DFT results

Compound & Case & Functional & Remark & Energy change on reactive adsorption of the gas-phase molecule (negative if exothermic) [eV] \\
\hline
WF$_6$/Si$_{0.5}$Ge$_{0.5}$(100)-p(2×2), bare surface, buckled dimers & coverage 0.82 per nm², reacted: split into WF5 (on Ge and Si) and F (on Si), 1 W-F bond opened & RPBE-D3//r2SCAN+rVV10 & the same calculation in r2SCAN+rVV10 missed its lab check; one random arrangement of the alloy; other products may be lower & -1.40 \\
SiH$_4$ on an unpassivated rutile TiO$_2$(110) surface & coverage 0.87 per nm², reacted: split into SiH3 (on O) and H (on O), 1 Si-H bond opened & RPBE-D3//r2SCAN+rVV10 & not checked against measurements; electrons probably enter the slab's conduction band, so it's sensitive to the cell and method; depends on the slab's thickness; other products may be lower & -1.26 \\
SiH$_3$ on the bare RuAl(110) surface & coverage 1.00 per nm², reacted: split into SiH (on Ru) and 2 × H (on Ru), 2 Si-H bonds opened & r2SCAN+rVV10 & this method missed its lab check; other products may be lower & -4.99 \\
Si(100)-(2×1) with one F on each dimer atom and adsorbed XeF$_2$ & coverage 0.85 per nm², reacted: split into Xe (unbound) and 2 × F (on Si), 2 Xe-F bonds opened & ωB97M-V//r2SCAN+rVV10 & not checked against measurements; other products may be lower & -7.64 \\